Simulation summary

Calculations on AlH(CH3)2I(a) → AlH(CH3)2(a) + I(a) on the Al-terminated (110) face of Al3Ta with harmonic transition-state theory on RPBE//rev-vdW-DF2 (remark: the barrier may be too low, as DFT didn't follow the whole path) yield a log10 of the forward rate constant in s⁻¹ (200 °C) of 4.4, a log10 of the forward rate constant in s⁻¹ (300 °C) of 5.7, a log10 of the forward rate constant in s⁻¹ (400 °C) of 6.6 and a log10 of the backward rate constant in s⁻¹ (300 °C, per site at unit coverages) of 4.7.
With transition-state theory on rev-vdW-DF2//r2SCAN+rVV10, we obtain for the reaction HfCp(NMe2)3 → C11H22HfN3* + H* (by C-H scission; HfCp(NMe2)3 = (cyclopentadienyl)tris(dimethylamido)hafnium) at a full inhibitor layer of butylamine (bound by BuNH2 → C4H10N* + ½ H2; 2.5 per nm²) on pristine Ru(0001) (supercell area 1.57 nm², p_gas = 10 Pa) (remark: not checked against measurements; the inhibitors move aside, over an unknown barrier; with estimated vibrations) a Arrhenius activation energy of the reaction from the adsorbed state (250 °C) of 1.13 eV, a log10 of the rate constant of the reaction from the adsorbed state in s⁻¹ (250 °C) of -2.5, a log10 of the reverse rate constant in s⁻¹ (250 °C) of 0.5 and a log10 of the reaction probability per collision (250 °C) of -15.7.
With PBE0-D3(BJ)/SMD//B3LYP-D4, we obtain for the reaction of HF with the Si(OH)2O(SiH2O)2 ring (a cluster representing strained SiO2) in water that breaks the Si–O bond of Si(OH)2-O (extra explicit waters: 3, etchant: 1 M, mechanism: associative) (remark: this method missed its lab check) a Gibbs energy barrier at 25 °C (largest rise from the reactants or any minimum reached first) of 52.9 kJ/mol and a log10 of the Eyring rate per bond in s⁻¹ (25 °C, 1 mol/L of etchant) of 3.5.
With RPBE//rev-vdW-DF2, we obtain for the reaction CHCHCHCC* → CHCHCH* + C2* on Al-terminated θ-CuAl2(001) an activation barrier from the adsorbed reactant of 0.94 eV.
With vdW-DF2, we obtain for HCl on the bare niobium (110) surface (coverage 0.81 per nm², reacted: split into Cl (on Nb) and H (on Nb), 1 Cl-H bond opened) (remark: the same calculation in r2SCAN+rVV10 missed its lab check; other products may be lower) a reactive adsorption energy from the gas (negative if exothermic) of -3.17 eV.
With transition-state theory with Eckart tunneling on PW6B95-D3(BJ)//ωB97X-D3(BJ), we obtain for the bimolecular gas-phase abstraction step H + ScBr3 → ScBr2 + HBr (remark: not checked against measurements; in ωB97M-V at 300 °C it's limited by the products' separation, so only an upper bound; overstated, as the saddle lies below the reactants) a log10 of the rate constant in cm³ molecule⁻¹ s⁻¹ (100 °C, high-pressure limit) of -16.2, a log10 of the rate constant in cm³ molecule⁻¹ s⁻¹ (200 °C, high-pressure limit) of -14.4, a log10 of the rate constant in cm³ molecule⁻¹ s⁻¹ (300 °C, high-pressure limit) of -13.2 and a log10 of the rate constant in cm³ molecule⁻¹ s⁻¹ (400 °C, high-pressure limit) of -12.3.
With HSE06 ΔSCF on r2SCAN geometries, we obtain for InGaZnO4 (amorphous, low density, 5.53 g/cm³) (no defects, quench #8) (remark: such values missed their lab check; a learned potential made the glass) a change in the mean binding-energy difference O 1s less In 3d (relative to crystalline In2O3) of 0.19 eV, a change in the mean binding-energy difference O 1s less Ga 2p (relative to crystalline β-Ga2O3) of -0.35 eV and a change in the mean binding-energy difference O 1s less Zn 2p (relative to crystalline ZnO) of -0.13 eV.
Calculations on an ordered alloy with C on 1 of 32 Si sites in Si [Fd-3m] (neutral Si31C cell of symmetry I-43m, in tension along [111], other stresses relaxed) with r2SCAN meta-GGA yield a transverse strain (perpendicular to the load and to [1-10], at 12.8% tensile strain) of -1.4 %.
Calculations on the gas-phase dissociation NEt3 → NEt2 + C2H5 (parent molecule: triethylamine) with B2GP-PLYP-D3(BJ)//ωB97X-D3(BJ) (remark: not checked against measurements) yield a bond dissociation energy at 0 K of 3.05 eV.
Calculations on Ta2V3Si (tantalum vanadium silicide) [P6_3/mmc] (geometry optimized at the r²SCAN level) with HSE06 + Boltzmann transport with a constant mean free path (remark: the same calculation in r2SCAN missed its lab check) yield an ordinary weak-field Hall coefficient at 295 K (negative if electron-like) (field along a) of 4.39 ×10⁻¹⁰ m³/C, an ordinary weak-field Hall coefficient at 295 K (negative if electron-like) (field along c) of -4.78 ×10⁻¹⁰ m³/C and an ordinary weak-field Hall coefficient at 295 K (negative if electron-like) (averaged over directions) of 1.33 ×10⁻¹⁰ m³/C.
With HSE06 hybrid DFT, we obtain for gallium-doped wurtzite Al0.83Sc0.17N (16.7% of cation sites) (cell and ions relaxed to zero stress, one Al32Sc8Ga8N48 SQS cell, single ferroelectric domain) (remark: not checked against measurements) an elastic constant C11 of 346 GPa, an elastic constant C12 of 144 GPa, an elastic constant C13 of 123 GPa, an elastic constant C33 of 296 GPa and an elastic constant C44 of 105 GPa.
With r2SCAN+rVV10//rev-vdW-DF2, we obtain for the reaction Ti(N(CH3)2)* → Ti* + N(CH3)2* on Si/Ti-terminated Ti5Si3(0001) (remark: this method puts whole depositions too far uphill; run without spin, with rev-vdW-DF2's change with spin added; the program warned about an electronic state) a reaction energy (each species adsorbed separately) of -0.08 eV.
With ωB97M-V/SMD//B3LYP-D4, we obtain for the aqueous cleavage of the Si-F bond of Si(SiH3)3-F (a cluster model of silicon after a halogen's etch) by water (6 further explicit waters, in pure water, associative path) (remark: this method missed its lab check) an electronic energy of the reactant complex relative to the separated reactants of -36.9 kJ/mol, an electronic energy of the intermediate relative to the separated reactants (adduct) of -28.8 kJ/mol, an electronic energy of the second transition state relative to the separated reactants (Si-F breaks and H transfer) of 12.9 kJ/mol and an electronic energy of the product complex relative to the separated reactants of -22.8 kJ/mol.
Calculations on Si DB with Si_2O backbonding near the Al2O3/Si(001) interface (0.6 Å into the Si from interface 2, the lower (001) face of Si against Al2O3, total charge 0, reaction: Si• + H2 → Si-H + H) with RPBE + transition-state theory with a kT/h prefactor (remark: one path at one site in one model; the released atom ends up bonded, not free; the same calculation in HSE06 missed its lab check) yield a log10 of the zero-point-corrected forward rate per second (at 125 °C) of 4.9 and a log10 of the zero-point-corrected forward rate per second (at 400 °C) of 8.4.
Calculations on H at an interstitial site (H_i) in ordered InAs0.25P0.75 [P-43m] (chemically ordered alloy, elemental reservoirs (Δμi = 0 for all species)) with HSE06 hybrid DFT (remark: a lower state may be missing; not checked against measurements) yield a formation energy with Fermi level in mid gap of 0.75 eV, a most stable charge with Fermi level in mid gap of 1 e, a formation energy with Fermi level at valence band top (charge +1) of 0.18 eV and a formation energy with Fermi level at valence band top (charge -1) of 2.42 eV.
Calculations on the etch step (*O)Si(CH3)3 + SF4(g) → (*O)SiF(CH3)2 + CH3(SF3)(g) (SF4 replacing CH3) on SiO2(101) (α-cristobalite) with a trimethylsilyl (TMS) coverage of 2.4 nm⁻², bound through O, and an OH coverage of 2.4 nm⁻² (A = 1.63 nm² per surface cell) with transition-state theory on ωB97M-V//r2SCAN+rVV10 (remark: r2SCAN+rVV10 missed its lab check on barriers; a lower path may exist) yield a log10 of the rate of crossing the barrier in s⁻¹ (from the gas at 1 Torr, per free site, 25 °C) of -34.2, a log10 of the rate of crossing the barrier in s⁻¹ (from the gas at 1 Torr, per free site, 250 °C) of -19.3, a log10 of the rate of crossing the barrier in s⁻¹ (from the gas at 1 Torr, per free site, 600 °C) of -11.2, a log10 of the rate constant of crossing the barrier in s⁻¹ (from the adsorbed state, 25 °C) of -27.4, a log10 of the rate constant of crossing the barrier in s⁻¹ (from the adsorbed state, 250 °C) of -10.6 and a log10 of the rate constant of crossing the barrier in s⁻¹ (from the adsorbed state, 600 °C) of -1.7.
With r2SCAN ΔSCF on r2SCAN+rVV10 geometries, we obtain for an Al atom (in AlCl2H5HfN3; bonded to 2 N and 2 Cl) of the adsorbed product of the step Hf-N-H* + AlCl3 → Hf-N-AlCl2* + HCl (earlier: HfCl4 binds at N-H and loses Cl as HCl, then NH3 replaces the grafted group's Cl with NH2, releasing HCl (three times)) on NH2- and NH-covered beta-phase Si3N4(0001) (6.0 and 6.0 per nm², respectively) (at a coverage of 0.67/nm²) (remark: not checked against measurements; the product may have lower forms) a core-level Al 2p3/2 binding-energy shift (relative to Al bonded to 3 Cl in gaseous AlCl3) of -5.17 eV, an initial-state part of the Al 2p3/2 shift (relative to Al bonded to 3 Cl in gaseous AlCl3) of -3.95 eV and a final-state (screening) part of the Al 2p3/2 shift (relative to Al bonded to 3 Cl in gaseous AlCl3) of -1.22 eV.
Calculations on Rh(211) slab carrying adsorbed Rh(cyclo[C(CHCH3)CHCHCHCH]) with r2SCAN+rVV10//rev-vdW-DF2 (remark: the same calculation in rev-vdW-DF2 missed its lab check; the slab's lower magnetic state isn't used) yield a formation energy (against Rh(s), CH4(g) and H2(g)) of 5.46 eV.
Calculations on the reaction CrOF3(g) → CrF3(g) + O(g) with ωB97M-V//ωB97X-D3(BJ) (remark: not checked against measurements; unsure, as CCSD(T) disagrees) yield a bond dissociation energy at 0 K of 3.41 eV.
With rev-vdW-DF2, we obtain for CH2(a) → CH(a) + H(a) on the Si-terminated (10-12) face of TaSi2 a C-H distance in the transition state (breaking bond) of 1.59 Å, a magnitude of the transition state's imaginary frequency (rigid slab) of 1065 cm-1, a net Bader charge on the adsorbate in the transition state of -1.68 e and a zero-point correction to the forward barrier of -0.11 eV.
With r2SCAN meta-GGA, we obtain for the 36 Zn atoms in amorphous In-Zn-O with In:Zn = 1:1 (no defects, quench #3) (remark: not checked against measurements; a learned potential made the glass) a standard deviation over atoms of the initial-state Zn 1s shift of 0.32 eV, a lowest initial-state Zn 1s binding-energy shift (relative to their mean) of -0.65 eV and a highest initial-state Zn 1s binding-energy shift (relative to their mean) of 0.85 eV.
Calculations on Y vacancy in YSi [Cmcm] with RPBE + defect scattering theory (remark: not checked against measurements) yield a residual resistivity in the dilute limit (averaged over directions) of 54.5 μΩ cm per at.%.
With harmonic transition-state theory on RPBE//rev-vdW-DF2, we obtain for AlH(CH3)2* + RuF5* -> AlH(CH3)2F* + RuF4* on Al-terminated RuAl (100) a log10 of the forward rate constant in s⁻¹ (200 °C, per site at unit coverages) of 7.0, a log10 of the forward rate constant in s⁻¹ (300 °C, per site at unit coverages) of 8.2, a log10 of the forward rate constant in s⁻¹ (400 °C, per site at unit coverages) of 9.0 and a log10 of the backward rate constant in s⁻¹ (300 °C, per site at unit coverages) of -8.5.
With PBE0-D3(BJ)//ωB97X-D3(BJ), we obtain for the electron-induced loss of a singly charged hydrogen cation from gas-phase GeH3(SiH3) leaving neutral GeH2(SiH3) and 2 free electrons (remark: not checked against measurements) a thermochemical threshold energy at 0 K of 16.98 eV.
With GGA-PBEsol, we obtain for B1-phase AlN with Mg occupying 12.5% and Mo occupying 4.17% of cation sites (σ = 0, single SQS configuration, Al40Mg6Mo2N48) (remark: the same calculation in r2SCAN+rVV10 missed its lab check) an energy relative to the wurtzite phase of 104.7 meV per formula unit.
With transition-state theory on r2SCAN on r2SCAN+rVV10 geometries, we obtain for one H2O molecule in non-crystalline silicon oxycarbide containing 9 atom % C but no H (simulation cell Si42C10O64) (remark: not checked against measurements; the glass is a bond-switching model; for the intact gas, which may also react with the glass; uncertain by an order of magnitude or more; a real film may be far more permeable; in some cells the gas only turns or shifts at the saddle, or the top is approximate, as no saddle converged) a log10 of the permeability in mol/(m s Pa) (dilute gas, 200 °C, median over 5 cells) of -18.1, a log10 of the permeability in mol/(m s Pa) (dilute gas, 400 °C, median over 5 cells) of -17.2 and a log10 of the permeability in mol/(m s Pa) (dilute gas, 900 °C, median over 5 cells) of -16.1.
With RPBE at r2SCAN's lattice, we obtain for the H-Al pair (H_i–Al_Si) in hafnon (HfSiO4) (charge state 0, C1 symmetry) a bond length H-O (at the defect) of 0.993 Å and a distance H···O (to the nearest acceptor that the defect's H faces) of 1.893 Å.
Calculations on the reaction Co(Me-amd)2* → Co(CH3NC(CH2)NCH3)(Me-amd)* + H* on Si-terminated CoSi2(111) (Me-amd: N,N'-dimethylacetamidinate) with rev-vdW-DF2 yield a C-H distance in the transition state (breaking bond) of 1.46 Å, a magnitude of the transition state's imaginary frequency (rigid slab) of 1105 cm-1, a net Bader charge on the adsorbate in the transition state of -1.76 e and a zero-point correction to the forward barrier of -0.19 eV.
With r2SCAN+rVV10, we obtain for a free-standing (001) slab of monoclinic (P21/c) HfO2 with 6 cation layers (clean slab) (remark: this method missed its lab check) a change from the bulk in the spacing between cation layers 1 and 2 (counted from the surface, mean of both faces) of 1.6 %, a change from the bulk in the spacing between cation layers 2 and 3 (counted from the surface, mean of both faces) of 1.3 % and a change from the bulk in the spacing between cation layers 3 and 4 (counted from the surface, mean of both faces) of 1.1 %.
With PBEsol ΔSCF on r2SCAN+rVV10 geometries, we obtain for a C atom (bonded to 3 H and N) of intact adsorbed MeNHNH2 on bare Cu(111) surface (at a coverage of 1.14/nm²) (remark: not checked against measurements; the hole is probably overscreened in this small cell) a core-level C 1s binding-energy shift (relative to C bonded to 3 H and N in gaseous MeNHNH2, after adding the adsorbate-free surface's work function) of -0.22 eV.
With PBE0-D3(BJ)//ωB97X-D3(BJ), we obtain for the gas-phase dissociative electron attachment e⁻ + GaMeF2 → GaF2⁻ + CH3 (remark: not checked against measurements) a thermochemical threshold energy at 0 K of 0.44 eV.
With rev-vdW-DF2 on r2SCAN+rVV10 geometries, we obtain for single Cs atom on freestanding 1T-PtS2 monolayer with one S vacancy in the top S layer (remark: the same calculation in r2SCAN+rVV10 missed its lab check) a binding energy (at its deepest site, against the free atom, positive if bound) of 3.05 eV and an energy relative to the free atom (at the transition state for passing through) of 3.26 eV.